CHC/η2-CuAl(001) (Al/Cu-terminated, b < c < a setting), surface cell area 1.23 nm² by r²SCAN+rVV10//rev-vdW-DF2 (remark: not checked against measurements; the surface itself rearranges; at best metastable in rev-vdW-DF2; may be far too high, as forms that rebuild the surface were set aside) -> mean reaction energy per adsorbate for forming the adlayer from CH₄(g) and H₂(g), at 12.2 nm⁻² 4.50 eV